With optB88-vdW//r2SCAN+rVV10, we obtain for tricarbonyl(trimethylenemethane)ruthenium adsorbed on a full inhibitor layer of butanal (bound by butanal → C4H7O* + ½ H2; 3.8 per nm²) on clean Ru(0001) (simulation cell cross-section 1.57 nm²) (remark: not checked against measurements) a molecular adsorption energy (negative if bound) of -0.73 eV.
Calculations on (cyclopentadienyl)tris(dimethylamido)hafnium adsorbed on β-phase Si₃N₄(0001) covered by 6.0 OH and 6.0 NH per nm² (simulation cell cross-section 1.50 nm²) with ωB97M-V//r2SCAN+rVV10 (remark: not checked against measurements; the slab has a lower form) yield a molecular adsorption energy (negative if bound) of -0.85 eV.
Calculations on bis(ethylcyclopentadienyl)ruthenium adsorbed on a full inhibitor layer of acetylacetone (enol) (bound by Hacac → C5H7O2* + ½ H2; 3.4 per nm²) on clean TiN(100) surface (simulation cell cross-section 1.78 nm²) with rev-vdW-DF2//r2SCAN+rVV10 (remark: not checked against measurements; its electronic state is in doubt) yield a molecular adsorption energy (negative if bound) of -0.53 eV.
With optB88-vdW//r2SCAN+rVV10, we obtain for H2O adsorbed on a full inhibitor layer of ethanol (bound by EtOH → C2H5O* + ½ H2; 5.9 per nm²) on bare Mo(110) (1.54 nm² cell) (remark: r2SCAN+rVV10 missed its lab check on layers' densities and losses; includes a rearrangement of the surface; the reference surface relaxed to a lower form) a molecular adsorption energy (negative if bound) of -0.47 eV.
With ωB97M-V//r2SCAN+rVV10, we obtain for HfCl4 adsorbed on a full inhibitor layer of 3-hexyne (bound by hexyne + H* → C6H11*; 2.5 per nm²) on amorphous HfO₂ with 6.7×10¹⁴ OH/cm² (simulation cell cross-section 1.19 nm²) (remark: not checked against measurements; one patch of a glass that a learned potential made) a molecular adsorption energy (negative if bound) of -1.99 eV.
With ωB97M-V//r2SCAN+rVV10, we obtain for (cyclopentadienyl)trimethoxohafnium adsorbed on SiOCH, modeled as methylated amorphous SiO₂ with 2.8 Si-CH₃ and 1.4 OH per nm² (simulation cell cross-section 1.45 nm²) (remark: not checked against measurements; one patch of a glass that a learned potential made; the slab may have a lower form) a molecular adsorption energy (negative if bound) of -1.24 eV.
Calculations on methoxo(methyl)bis(methylcyclopentadienyl)hafnium adsorbed on a full inhibitor layer of ethanol (bound by EtOH → C2H5O* + ½ H2; 6.7 per nm²) on clean W(110) (simulation cell cross-section 1.48 nm²) with r2SCAN+rVV10 (remark: not checked against measurements) yield a molecular adsorption energy (negative if bound) of -0.71 eV.
Calculations on tetrakis(dimethylamido)hafnium adsorbed on a full inhibitor layer of (dimethylamino)trimethylsilane (bound by SiMe3(NMe2) + H* → SiC3H9* + C2H7N; 2.5 per nm²), less one molecule per cell, on native-oxide model for ruthenium consisting of a disordered RuO₂ layer on Ru(0001) with 3.8 OH per square nanometre (simulation cell cross-section 1.57 nm²) with r2SCAN+rVV10 (remark: not checked against measurements; one patch of a glass that a learned potential made) yield a molecular adsorption energy (negative if bound) of -1.06 eV.
With optB88-vdW//r2SCAN+rVV10, we obtain for MoF6 adsorbed on clean Cu(111) (simulation cell cross-section 0.88 nm²) (remark: not checked against measurements) a molecular adsorption energy (negative if bound) of -1.04 eV.
Calculations on (diethylamino)trimethylsilane adsorbed on amorphous Al2O3 with 7.2 OH per nm² (1.11 nm² cell) with HSE06-D3(BJ)//r2SCAN+rVV10 (remark: not checked against measurements; one patch of a glass that a learned potential made; the slab has a lower form) yield a molecular adsorption energy (negative if bound) of -1.19 eV.
Calculations on (benzene)(1,3-cyclohexadiene)ruthenium adsorbed on amorphous TiO₂ with 4.1×10¹⁴ OH/cm² (simulation cell cross-section 1.46 nm²) with r2SCAN+rVV10 (remark: not checked against measurements; one patch of a glass that a learned potential made) yield a molecular adsorption energy (negative if bound) of -1.12 eV.
Calculations on Si2H6 adsorbed on Si(110) at 1 ML H coverage (one H on every top-layer Si) (simulation cell cross-section 1.25 nm²) with optB88-vdW//r2SCAN+rVV10 (remark: not checked against measurements) yield a molecular adsorption energy (negative if bound) of -0.34 eV.
With HSE06-D3(BJ)//r2SCAN+rVV10, we obtain for (cyclopentadienyl)tris(dimethylamido)hafnium adsorbed on amorphous MoO3 with 4.1 OH per nm² (a model of molybdenum's native oxide) (1.46 nm² cell) (remark: not checked against measurements; an electron probably moves on adsorption; its electronic state is in doubt; one patch of a glass that a learned potential made) a molecular adsorption energy (negative if bound) of -1.51 eV.
With HSE06-D3(BJ)//r2SCAN+rVV10, we obtain for MoCl5 adsorbed on a full inhibitor layer of butanethiol (bound by BuSH + OH* → C4H9S* + H2O; 3.0 per nm²) on m-ZrO₂(1̄11) hydroxylated with 4.5 bridging OH nm⁻² (simulation cell cross-section 1.33 nm²) (remark: not checked against measurements) a molecular adsorption energy (negative if bound) of -2.66 eV.
Calculations on MoO2Cl2 adsorbed on a full inhibitor layer of butanethiol (bound by BuSH → C4H9S* + H*; 5.1 per nm²), less one molecule per cell, on bare C54-TiSi₂(001) slab (simulation cell cross-section 1.57 nm²) with optB88-vdW//r2SCAN+rVV10 (remark: not checked against measurements; the slab has a lower form) yield a molecular adsorption energy (negative if bound) of -1.93 eV.
Calculations on bis(acetylacetonato)dicarbonylruthenium adsorbed on AlN(0001) with 3/4 ML NH₂ and 1/4 ML NH₃ on the top-layer Al atoms (simulation cell cross-section 1.00 nm²) with HSE06-D3(BJ)//r2SCAN+rVV10 (remark: not checked against measurements; crowded by its periodic images; the polar slab has an unscreened field) yield a molecular adsorption energy (negative if bound) of -0.79 eV.
With HSE06-D3(BJ)//r2SCAN+rVV10, we obtain for SiH4 adsorbed on Si0.5Ge0.5(100)-(2×1), with one H on each dimer atom (1.22 nm² cell) (remark: not checked against measurements; one random arrangement of the alloy) a molecular adsorption energy (negative if bound) of -0.31 eV.
With r2SCAN+rVV10, we obtain for butanethiol adsorbed on a-WO₃ with 4.1 OH/nm² (W native oxide model) (simulation cell cross-section 1.46 nm²) (remark: not checked against measurements; one patch of a glass that a learned potential made) a molecular adsorption energy (negative if bound) of -0.89 eV.
With rev-vdW-DF2//r2SCAN+rVV10, we obtain for butylphosphonic acid adsorbed on clean Co(0001) (simulation cell cross-section 1.47 nm²) (remark: this method missed its lab check on desorption) a molecular adsorption energy (negative if bound) of -1.25 eV.
Calculations on bis(ethylcyclopentadienyl)ruthenium adsorbed on a full inhibitor layer of acetylacetone (enol) (bound by Hacac + OH* → C5H7O2* + H2O; 2.8 per nm²), less one molecule per cell, on OH-terminated wz-CoO(0001), 5.7 bridge-bonded OH per nm², a model for cobalt's native oxide (simulation cell cross-section 1.40 nm²) with HSE06-D3(BJ)//r2SCAN+rVV10 (remark: not checked against measurements) yield a molecular adsorption energy (negative if bound) of -0.87 eV.